First-principles data

Mo3WS6Te2 (Imm2, no. 44) by rev-vdW-DF2 (remark: doubtful: the gap is so narrow that the bands may be inverted) -> electron band mass 0.55 m_e
Mg3Cd2O5 (magnesium cadmium oxide) (I4/mmm, no. 139), +2.4% biaxial strain in the (100) plane, other dimensions held by PBEsol -> electron band mass 0.21 m_e